First-principles data

1. monoclinic Ga$_{2}$Al$_{3}$BAs$_{6}$ in Cm, under biaxial strain of -1.2% in the (010) plane: M08-SO computed minimum vertical band gap 3.220 eV
2. monoclinic ordered AlP$_{0.125}$As$_{0.375}$Sb$_{0.5}$ in C2: GGA-PBEsol bulk elastic modulus 64 GPa